| Compound | System | Method | Remark | Result |
|---|---|---|---|---|
| Si(001) 2×1 surface without co-adsorbates | reaction F* + H* → HF(g) (recombinative desorption) at facing atoms of two dimer rows (Si-F and Si-H), 2.36 nm² supercell | r2SCAN+rVV10 | this method missed its lab check on barriers; a state with two lone dangling bonds may have a lower, spin-polarized form | activation barrier 3.07 eV; reverse barrier (from the adsorbed products) 0.49 eV |
| otherwise H-covered Ge(001)-2×1 | reaction GeH3Cl(g) → GeH3* + Cl* (dissociative adsorption) at the two atoms of one dimer (bare Ge and bare Ge), 2.56 nm² cell | r2SCAN+rVV10 | this method missed its lab check on barriers | activation barrier (from the adsorbed state) 0.45 eV; transition-state energy (relative to the separated reactants) -0.18 eV; reverse barrier 1.85 eV; overall barrier (largest rise from any state to a later one) 0.45 eV |
| bare β-Si3N4(0001) | reaction ZrCl4 → ZrCl3* + Cl* (dissociative adsorption), 1.50 nm² cell | rev-vdW-DF2//r2SCAN+rVV10 | r2SCAN+rVV10 missed its lab check on barriers; a higher saddle may lie on the way; other bonds change too | activation barrier (from the adsorbed state) 1.86 eV; transition-state energy (relative to the separated reactants) -3.65 eV; reverse barrier 1.93 eV |
| (100)-oriented Si0.5Ge0.5 with a 2×1 surface whose dimer atoms each carry one H | etch step (*GeH)(*Si)2Si(OH) + H2O(g) + H2O(g) → (*Si)2Si(OH)2 + *GeH2 + H2O(g) (H2O breaking the Si-Ge dimer bond, with a second H2O as the proton's relay), target Si bound before the step to O at 1.66 Å, Ge at 2.47 Å and two Si neighbours at 2.35 and 2.36 Å, 2.47 Å bond severed, in-plane cell area 1.22 nm² | HSE06-D3(BJ)//r2SCAN+rVV10 | r2SCAN+rVV10 missed its lab check on barriers; one random arrangement of the alloy; the saddle may be that of another motion | activation barrier (from the adsorbed state) 1.01 eV; transition-state energy (relative to the separated reactants) 0.18 eV; reverse barrier (from the adsorbed products) 1.36 eV |
| GaAs(110), with one OH on each top Ga and one H on each top As | reaction O-H* + WF6 → O-WF5* + HF (first ligand exchange), 1.35 nm² cell | HSE06-D3(BJ)//r2SCAN+rVV10 | r2SCAN+rVV10 missed its lab check on barriers | activation barrier (from the adsorbed state) 0.99 eV; transition-state energy (relative to the separated reactants) -0.09 eV; reverse barrier (from the adsorbed products) 1.61 eV; overall barrier (largest rise from any state to a later one, desorption included) 0.99 eV |
| α-cristobalite SiO2(101) with 4.9 NH2 per nm² | etch step (*O)2SiF2 + HCl(g) → (*O)SiClF2 + *OH (HCl breaking the Si-O back bond; once the site has reacted with 1 HF), cell area 1.63 nm² | HSE06-D3(BJ)//r2SCAN+rVV10 with a ωB97M-V cluster correction | r2SCAN+rVV10 missed its lab check on barriers; a proton is already shared or passed in the adsorbed state; the surface is metastable, as it has a lower form | activation barrier (from the adsorbed state) 1.61 eV; overall barrier (largest rise from any state to a later one) 1.61 eV |
| otherwise hydrogen-covered InN(0001) surface | reaction B(C2H5)3(g) + NH2* → NH(B(C2H5)2)* + C2H6(g) (exchange with a surface group; the two bonds swap partners) at a surface In atom, three out of four top-layer atoms carry H, as does an In next to the site, 1.30 nm² simulation cell | r2SCAN+rVV10 | not checked against measurements; the surface rearranged as it relaxed | activation barrier (from an intermediate) 1.38 eV; transition-state energy (relative to the separated reactants) -0.37 eV; reverse barrier (from the adsorbed products) 0.88 eV |
| (11-20) face of alpha-AlF3 | ligand transfer F* + SiCl2(CH3)2 → Cl* + SiFCl(CH3)2, which hands Cl to a top Al atom (originally bonded to 5 F), 1.39 nm² supercell | RPBE//r2SCAN+rVV10 | r2SCAN+rVV10 missed its lab check on barriers | activation barrier (from the adsorbed state) 0.66 eV; transition-state energy (relative to the separated reactants) 0.71 eV; reverse barrier (from the adsorbed products) 0.53 eV |